First-principles data

formula, space group, case, functional, remark, result
wurtzite GaN with Mg on 25% of the cation sites and Zr on 25% of the cation sites, -, "stress-free, one quasi-random Ga24Mg12Zr12N48 cell, single domain", DFT-LDA, the same calculation in r2SCAN+rVV10 missed its lab check, "piezoelectric modulus d33 39.2 pm/V; piezoelectric modulus d31 -13.7 pm/V; piezoelectric modulus d15 -4.1 pm/V; d33,f piezo coefficient of a clamped thin film (c-axis direction) 18.72 pm/V"
β-Si3N4(0001) with 6.0 F and 6.0 NH per nm², -, "recoil ejection of NH from the surface, kick 50° from the outward normal at a random open azimuth to the group NH as a whole, which has 2 N-Si bonds to the surface and whose N lies 1.32 Å below the highest atom, 1.50 nm² cell at 0 K, one trajectory after a recoil of 11.63 eV", r2SCAN molecular dynamics, -, NH displacement along the outward normal at t = 7.16 fs 0.52 angstrom; NH displacement along the outward normal at t = 19.71 fs 1.01 angstrom; NH displacement along the outward normal at t = 43.71 fs 1.51 angstrom; NH displacement along the outward normal at t = 64.84 fs 2.02 angstrom; NH displacement along the outward normal at t = 80.56 fs 2.52 angstrom; NH displacement along the outward normal at t = 94.06 fs 3.04 angstrom
tantalum disilicide, P6₂22, "Cu dissolved, rich limits set by the pure elements or spontaneous vacancies, ignoring other compounds", PBEsol on r2SCAN geometries, the same calculation in r2SCAN missed its lab check; this route is in doubt, "Q (V_Ta mechanism, equilibrium, Ta-rich, from the most stable site) 11.61 eV; activation energy for Ta-vacancy-mediated diffusion at equilibrium under Si-rich conditions, referenced to the most stable site 7.25 eV"
"(2×2)-O/Ru(0001) (0.25 ML, hcp hollow)", -, "surface Ru atom (bonded to 9 Ru, and to Cl of the adsorbate; 1.2 Å below the adsorbate-free surface's top heavy atom; one of 2 alike) beside reacted PCl3 (split into ClP (on O and Ru) and 2 × Cl (on Ru)), coverage 0.99 per nm²", r2SCAN on r2SCAN+rVV10 geometries, other products may be lower, "Q_Bader of Ru (ground state) 0.11 e; final-state partial charge on Ru from Bader analysis, including the charge of the core hole -0.18 e; peak-to-peak variation of the initial-state ruthenium 3d5/2 shift among like atoms 0.16 eV"
aqueous cleavage of the Ge-O bond of GeH2(GeH3)-OH (a cluster model of germanium) by HF2⁻, -, "3 further explicit waters, etchant at 1 mol/L, associative path", ωB97M-V/SMD//B3LYP-D4, this method missed its lab check, "reactant-complex free energy at 25 °C, referenced to the free reactants 18.8 kJ/mol; Gibbs free energy of the intermediate (adduct) relative to the separated reactants at 25 °C 25.1 kJ/mol; ΔG of the product complex vs. separated reactants (25 °C) 4.6 kJ/mol"
zinc-blende indium phosphide, -, "Mo on the In site (Mo(In)), charge +1, 2 unpaired electrons", DFT (r2SCAN), -, Mo off-centering distance d_off 0.01 angstrom
amorphous indium gallium zinc oxide with an atomic ratio of In:Ga:Zn = 2:1:1, -, "In atom (neighbours O at 2.07, 2.16, 2.22, 2.31 and 2.42 Å; H at 1.88 Å; nearest metal Zn at 3.01 Å; 1.88 Å from the defect) at an O vacancy holding two H (charge 0; as two H on metals; the missing O was bonded to 2 In and 2 Zn; nearest metals Zn at 2.0 Å, In at 2.1 Å, In at 2.2 Å, Zn at 2.5 Å and Zn at 3.4 Å)", HSE06 on r2SCAN geometries, "such values missed their lab check, which had only other elements; a learned potential made the glass", nuclear quadrupole interaction constant C_Q(¹¹⁵In) 203 MHz; EFG tensor asymmetry 0.40
amorphous indium gallium zinc oxide with an atomic ratio of In:Ga:Zn = 1:2:1, -, "O atom (bonded to 3 Ga; 2.64 Å from the defect) at interstitial H (charge +1; as a hydroxyl; nearest metals Ga at 2.5 Å, Ga at 2.5 Å, In at 2.6 Å, Ga at 2.9 Å and Ga at 3.3 Å)", LAK on r2SCAN geometries, such values missed their lab check; a learned potential made the glass, NQCC C_Q for ¹⁷O 4.08 MHz
Ga(tBu)3 adsorbed on bare Cu(111), -, "coverage 0.67 per nm², intact", r2SCAN+rVV10, this method missed its lab check, "E_slab+ads − E_slab − E_ads,free -1.12 eV"
P_Si in the topmost plane of tetragonal WSi₂(112) (Si termination), -, -, r2SCAN+rVV10 on rescaled rev-vdW-DF2 geometries, the same calculation in rev-vdW-DF2 missed its lab check on pure metals, "ΔE_sub (P from PH₃(g) − 3/2 H₂(g), Si to Si(s)) -0.59 eV; ΔE_seg (this site minus the equivalent site at 4.4 Å depth) -0.53 eV"
tetragonal (P42/nmc) Hf0.5Zr0.5O2, -, "clamped to the polar phase's (111) plane at -2% biaxial strain, in its own lowest orientation, one quasi-random Hf16Zr16O64 cell", HSE06 on r2SCAN+rVV10 geometries, "not checked against measurements; the tetragonal cell is distorted, and is tetragonal only on average", theoretical band gap Eg 5.50 eV
"first intermediate in the aqueous cleavage of the Si-Si bond of SiH(OH)-Si on an edge of a ten-atom cage cut from silicon and capped with H, as on a (100) face (a cluster model of silicon) by HF2⁻", -, "3 further explicit waters, etchant at 1 mol/L, associative path; at this point: adduct", B3LYP-D4/C-PCM, -, length of the Si–Si bond to the leaving group 2.359 angstrom; new Si–F bond length 1.873 angstrom; entering group–reaction centre–leaving group bond angle 89 degrees
gas-phase electron-impact dissociative ionization e + TiClBr₃ → TiClBr₂⁺ + Br + 2e, -, -, B2GP-PLYP-D3(BJ)//ωB97X-D3(BJ), not checked against measurements, thermochemical reaction threshold ΔE(0 K) 11.95 eV
fluorinated α-Al₂O₃(0001) with 10.2×10¹⁴ F/cm², -, "reaction Al(NMe2)3* → Al vacancy + Al(NMe2)3(g) at a top Al atom (originally bonded to 3 F and 3 O), in a rebuilt form of the surface, 1.37 nm² cell", HSE06-D3(BJ)//r2SCAN+rVV10, "not checked against measurements; a state may be metastable; the starting site has a lower form; the surface has many rebuilt forms, and lower ones may exist", energy cost of releasing the etch product from the surface into the gas phase 5.94 eV
two-atom system of uncharged Be and Ba in free space, -, "lowest electronic state found, positive if the Ba end is positive", scalar-relativistic r2SCAN, -, dipole moment at a separation of 0.125 Å 1.80 D; dipole moment at a separation of 0.15 Å 2.21 D; dipole moment at a separation of 0.2 Å -4.57 D; dipole moment at a separation of 0.25 Å -4.31 D; dipole moment at a separation of 0.3 Å 2.29 D; dipole moment at a separation of 0.35 Å 2.13 D
SiF₂ on the bare TiN(100) surface, -, "coverage 0.86 per nm², intact", vdW-DF2, -, shortest bond from adsorbate Si to surface N 1.85 angstrom
P21/c monoclinic phase of ZrO₂ with Ba dopants on 3.12% of cation sites and Nb co-dopants on 6.25%, -, "stress-free, one quasi-random Zr29Nb2BaO64 cell", hybrid DFT (HSE06), not checked against measurements, shortest axis of the pseudocubic unit cell 5.166 angstrom; length of the middle pseudocubic axis 5.212 angstrom; length of the longest pseudocubic cell edge 5.331 angstrom
monoclinic HfO2, P21/c, "interstitial H next to interstitial N, net spin 1 μB at charge -1 and 0 μB at charge -2, in a metastable form at charge -2", HISS, "one charge is never the lowest (negative U); the same atoms are lower as another defect; the host also self-traps holes; such barriers missed their lab check, and real ones can be far lower", "nonradiative hole capture barrier in the Marcus approximation, charge state -2 before capture 0.39 eV"
the gas-phase dissociation ZrI⁺ → Zr⁺ + I, -, -, ωB97M-V//ωB97X-D3(BJ), "not checked against measurements; includes a large, rough spin-orbit shift; an atom's spin-orbit lowering may be too small", ΔE of dissociation at 0 K 3.22 eV
a-In-Ga-O (cation ratio In:Ga = 1:5), -, "Ga atom (bonded to 5 O at 1.88 to 1.93 Å), defect-free, quenched sample 1", LAK on r2SCAN geometries, such values missed their lab check; a learned potential made the glass, nuclear quadrupole coupling constant C_Q of ⁷¹Ga -12.3 MHz
the (11-23)[1-100] symmetric tilt grain boundary in hcp Re, -, -, DFT (PBEsol), the same calculation in r2SCAN missed its lab check, grain boundary energy 1.603 J/m²
single Ru adatom on suspended graphene containing a divacancy with its 4 edge atoms alternately replaced by N and O, -, where it lands, r2SCAN+rVV10, -, "Bader effective charge of Ru, positive for electron loss 0.96 e; Hirshfeld atomic spin moment, Ru 1.08 μ_B; total spin magnetic moment 2 μ_B; nearest-neighbour Ru–C distance 1.94 angstrom; nearest-neighbour Ru–O distance 1.98 angstrom; nearest-neighbour Ru–N distance 2.08 angstrom"
N on O's site in amorphous In-Ga oxide (In:Ga = 1:1), -, "at an O site originally bonded to Ga at 1.89 Å, Ga at 1.92 Å, In at 2.16 Å, Ga at 2.20 Å", DD-PBE0, "a learned potential made the glass; not checked against measurements, and a related check on crystals missed; one site in one model", "ΔE for filling V_O with ½N₂ (q = 0 → -1, EF = E_CBM, negative if favorable) 0.13 eV; ΔE for filling V_O with ½N₂ (q = +2 → -1, EF = E_CBM, negative if favorable) -0.43 eV"
"C-doped Ti(0001) (one substitutional dopant, site 2.2 Å below the surface)", -, -, BEEF-vdW on rescaled rev-vdW-DF2 geometries, "the same calculation in rev-vdW-DF2 missed its lab check on pure metals; magnetic, but relaxed without spin; a whole plane shifted sideways, so it may depend on the slab's size; metastable, as a structure with a displaced host atom lies over 1 eV lower", "substitution energy of C for Ti (C referenced to gas-phase CH₄ minus 2 H₂, Ti to solid Ti) 2.01 eV"